First-principles data

ScAlPAs [Pmn2₁], neutral antisite arsenic on the aluminum sublattice, 32 atoms/cell by PBEsol -> computed gap between filled and empty levels 0.047 eV
tetragonal PbTiO3 [P4mm], N substituting for O (1-fold site), under +0.5% of biaxial strain in the (001) plane, 8.33% N by PBE -> computed gap between filled and empty levels 0.000 eV
gallium germanium telluride, neutral vacancy on the gallium sublattice in a sheet, 24 atoms/cell by RPBE (remark: doubtful: the moment doesn't fit the electron count, so bands are partly filled on this k-mesh) -> computed gap between filled and empty levels 0.000 eV
H4CoO2Cl2 [C2/m] by WC -> computed gap between filled and empty levels 0.312 eV
ordered Sc₀.₂₅Al₀.₇₅N [Pm-3m], silicon at the nitrogen position (next to 6 Al), site fraction 1/16 by HSE06 -> computed gap between filled and empty levels 1.015 eV, net spin moment of the cell 1 μB, largest spin moment on one atom 0.174 μB
In₃Ga₂AlP₆ [P3m1], silicon at the gallium position (site 1 of 2), site fraction 1/6 by PBEsol+D3(BJ) -> computed gap between filled and empty levels 0.000 eV
In₃As₂Sb [P3m1], neutral vacancy on the antimony sublattice, 24 atoms/cell by r2SCAN (remark: doubtful: the moment doesn't fit the electron count, so bands are partly filled on this k-mesh) -> computed gap between filled and empty levels 0.000 eV
CuAu-I ordered In₀.₅Ga₀.₅As [P-4m2], neutral vacancy on the gallium sublattice, 32 atoms/cell by PBE+D3 -> computed gap between filled and empty levels 0.000 eV
B3N2P [Cm], neutral B-on-P antisite (site 2 of 2), 36-atom cell by PBE+D3(BJ) -> computed gap between filled and empty levels 0.087 eV
MoSTe [P3m1], neutral vacancy on the sulfur sublattice (site 3 of 4), 36 atoms/cell by rVV10 -> computed gap between filled and empty levels 0.000 eV
Sn3Ge5Si4 [P3m1] by PBEsol -> computed gap between filled and empty levels 0.000 eV
ordered Sb₂Se₁.₅Te₁.₅ [Pm], bromine at the tellurium position (site 1 of 3), site fraction 1/12 by PBE+D3(BJ) -> computed gap between filled and empty levels 0.000 eV
ordered In₀.₅Ga₀.₅P [R3m], lead at the indium position (site 1 of 2), site fraction 1/8 by LDA -> computed gap between filled and empty levels 0.000 eV
MgZn2O3 [P63mc], Ga substituting for Zn (site 2 of 2), 1 in 12 by LDA -> computed gap between filled and empty levels 0.000 eV
HgZnSSe [P3m1] by PBEsol -> computed gap between filled and empty levels 0.000 eV, computed widest gap near the Fermi level 0.350 eV
Zn₅HgSe₂Te₄ [P3m1], antimony at the tellurium position (site 3 of 4), dopant: Sb, 8.33% by PBEsol+U -> computed gap between filled and empty levels 0.000 eV
calcium hexaboride [Pm-3m], neutral vacancy on the calcium sublattice, 56 atoms/cell by PBE+D2 -> computed gap between filled and empty levels 0.000 eV
Mo2SSe3 [P3m1], neutral S vacancy, 24-atom cell by r2SCAN+rVV10 -> computed gap between filled and empty levels 0.128 eV
PbCdTe2 [P1], neutral Cd vacancy (site 3 of 3), 24-atom cell by PBE -> computed gap between filled and empty levels 0.000 eV
ordered Sn₀.₃₇₅Si₀.₁₂₅Ge₀.₅ [P3m1], antimony at the germanium position (next to 1 Ge and 3 Si), dopant: Sb, 6.25% by PBE0 -> computed gap between filled and empty levels 0.000 eV
SnSSe [P3m1], nitrogen at the sulfur position (site 2 of 3), site fraction 1/12 by HSE06+D3(BJ) -> computed gap between filled and empty levels 0.929 eV, net spin moment of the cell 1 μB, largest spin moment on one atom 0.605 μB
ordered Ca₃Sn₀.₅Ge₀.₅O [Fm-3m], neutral tin self-interstitial, 30 atoms/cell by PBE+D3(BJ) -> computed gap between filled and empty levels 0.018 eV
TiSn₃S₄Se₄ [Cm], phosphorus at the sulfur position (site 2 of 3), site fraction 1/8 by PBEsol -> computed gap between filled and empty levels 0.000 eV
ordered MoSe₁.₂₅S₀.₇₅ [Cm], neutral vacancy on the selenium sublattice (site 5 of 5), 24 atoms/cell by revPBE -> computed gap between filled and empty levels 0.131 eV
manganese thiochromite [I4₁/amd], neutral antisite chromium on the manganese sublattice, 28 atoms/cell by HSE06 (remark: doubtful: the step to a band edge, which was taken from another method's bands, may not hold here) -> computed gap between filled and empty levels 0.000 eV
ordered Si₀.₁₂₅Ge₀.₈₇₅ [P3m1], neutral antisite silicon on the germanium sublattice (site 7 of 7), 32 atoms/cell by PBE+D2 -> computed gap between filled and empty levels 0.000 eV
ordered Mg₀.₂₅Hg₀.₅Zn₀.₂₅S [Pmm2], arsenic at the sulfur position (next to 4 Hg), dopant: As, 25% by HSE06 -> computed gap between filled and empty levels 0.000 eV
Ga₄P₃N [Amm2], neutral vacancy on the nitrogen sublattice, 32 atoms/cell by LDA -> computed gap between filled and empty levels 0.000 eV
In3GaAlSb5 [R3m] by PBE+D3(BJ) -> computed gap between filled and empty levels 0.000 eV
ordered In₀.₄Al₀.₆Sb [P1], neutral vacancy on the antimony sublattice (site 5 of 5), 30 atoms/cell by LDA -> computed gap between filled and empty levels 0.000 eV
In₂Ga₃AlSb₆ [P3m1] by HSE06 -> computed gap between filled and empty levels 0.109 eV
Sn₄Ge₂Se₃Te₃ [Pm], antimony at the germanium position (next to 1 Se and 5 Te), site fraction 1/4 by PBEsol -> computed gap between filled and empty levels 0.000 eV